compound  space group  case  functional  computed Eg (direct) [eV]
LiSeO4  P-1, triclinic  -  GGA-PBEsol  2.869
Sn4Se3SC4N4F4  Pm, monoclinic  +1.5% biaxial strain in the (001) plane  GW (G₀W₀@PBEsol)  4.199